Formula & Symmetry & Case & Theory & Remark & Result \\
\hline
SrCaFe2O4 & I4/mmm & - & SevenNet-0 (machine-learned potential) & - & lowest optical phonon at the zone centre (negative if imaginary) -154.9 cm⁻¹ \\
ordered Hf₀.₅Ti₀.₅N & No. 123 & biaxially strained by +3% in the (001) plane, cell otherwise fixed & PBEsol & - & lowest optical phonon at the zone centre (negative if imaginary) 187.6 cm⁻¹ \\
ordered Hf₀.₅Zr₀.₅O₂ & No. 115 & - & r2SCAN & - & lowest optical phonon at the zone centre (negative if imaginary) 81.19 cm⁻¹ \\
ordered Ba₀.₅Ca₀.₅HfO₃ & No. 123 & - & SevenNet-l3i5 (machine-learned potential) & - & lowest optical phonon at the zone centre (negative if imaginary) -132.8 cm⁻¹ \\
Ga4HfO8 & C2/m & - & GFN1-xTB (tight binding) & - & lowest optical phonon at the zone centre (negative if imaginary) -35.17 cm⁻¹ \\
ordered Sc₀.₅In₀.₅N & No. 123 & under an applied pressure of 4.5 GPa & PBE & - & lowest optical phonon at the zone centre (negative if imaginary) 150.8 cm⁻¹ \\
Cu1 F4 In1 & No. 12 & biaxially strained by -1.6% in the (001) plane & PET-OMat-S+D3(BJ) (machine-learned potential) & - & lowest optical phonon at the zone centre (negative if imaginary) 14.27 cm⁻¹ \\
CdHgS2 & R3m & +1% uniaxial strain along [11-20] & PBE & - & lowest optical phonon at the zone centre (negative if imaginary) 31.34 cm⁻¹ \\
Cr1 Nb1 Se4 & No. 187 & - & LDA & doubtful & lowest optical phonon at the zone centre (negative if imaginary) 31.70 cm⁻¹ \\
hexagonal close-packed Ni & - & - & PBE & - & lowest optical phonon at the zone centre (negative if imaginary) 130.8 cm⁻¹ \\
La1 Mg3 & No. 225 & - & r2SCAN & - & lowest optical phonon at the zone centre (negative if imaginary) 170.5 cm⁻¹ \\
O1 Zn1 & - & under uniaxial strain of +0.75% in the [112̄0] direction & PBE+D3 & - & lowest optical phonon at the zone centre (negative if imaginary) 110.9 cm⁻¹ \\
SnNiPF & P4/mmm & - & PBE & - & lowest optical phonon at the zone centre (negative if imaginary) -103.0 cm⁻¹ \\
ordered Ge₀.₇₅Si₀.₂₅ & No. 164 & - & RPBE & - & lowest optical phonon at the zone centre (negative if imaginary) 54.48 cm⁻¹ \\
IrO2 & - & sheet, +2% biaxial strain in its plane & PBEsol & - & lowest optical phonon at the zone centre (negative if imaginary) 392.6 cm⁻¹ \\
AlN & P63/mmc & +0.75% uniaxial strain along [11-20] & PBEsol+D3 & - & lowest optical phonon at the zone centre (negative if imaginary) 194.6 cm⁻¹ \\
TiCoMoAl & F-43m & - & PBE & - & lowest optical phonon at the zone centre (negative if imaginary) 138.3 cm⁻¹ \\
Pt1 S2 & No. 164 & - & PBE+D3(BJ) & - & lowest optical phonon at the zone centre (negative if imaginary) 293.8 cm⁻¹ \\
C1 N3 Sc4 & No. 221 & - & PBEsol & - & lowest optical phonon at the zone centre (negative if imaginary) 255.8 cm⁻¹ \\
Ag1 Co2 Cu1 & No. 10 & - & PET-OMat-S (machine-learned potential) & - & lowest optical phonon at the zone centre (negative if imaginary) 71.96 cm⁻¹ \\
Cu1 Mg1 O3 Zn1 & No. 156 & - & MACE-MPA-0 (machine-learned potential) & - & lowest optical phonon at the zone centre (negative if imaginary) 68.30 cm⁻¹ \\
Al1 Ga2 N3 & No. 36 & under uniaxial strain of +2.4% in the [010] direction & PBEsol & - & lowest optical phonon at the zone centre (negative if imaginary) 151.1 cm⁻¹; mean electronic relative permittivity 5.383; long-wavelength refractive index (mean over directions) 2.320 \\
Al1 N6 Sc5 & No. 187 & - & PBEsol & - & lowest optical phonon at the zone centre (negative if imaginary) 140.3 cm⁻¹; mean electronic relative permittivity 7.479; long-wavelength refractive index (mean over directions) 2.735 \\
As1 Ga1 In2 Sb2 & No. 156 & under an applied pressure of 6 GPa & PET-OMat-S+D3(BJ) (machine-learned potential) & - & lowest optical phonon at the zone centre (negative if imaginary) 18.91 cm⁻¹ \\